First-principles data

With PET-MAD-S 1.6 (machine-learned potential), we obtain for Al1 Ca2 Li1 Se4 [I-4, #82] a volume of 28.7 Å^3/atom.

With DFT-PBEsol, we obtain for Nb5 Sn2 V1 [P-4m2, #115] (-0.8% biaxial strain in the (100) plane) a volume of 17.6 Å^3/atom.